Computed values

orthorhombic RuInO3 (space group Pnma) was studied in r2SCAN, where its density equals 7.87 g/cm³, its energy above competing phases equals 158 meV/atom, its cohesive energy equals 4.75 eV/atom and its states at Fermi level equals 0.09 per eV per atom.